r2SCAN meta-GGA predicts that tetragonal ScRh₂Pt (P4/mmm, #123) has an interband ε2 (3 eV) of 22 and an interband ε2 (5 eV) of 9.1.
r2SCAN meta-GGA gives ZrPdCuAl (P63mc) an interband ε2 (3 eV) of 17 and an interband ε2 (5 eV) of 9.4.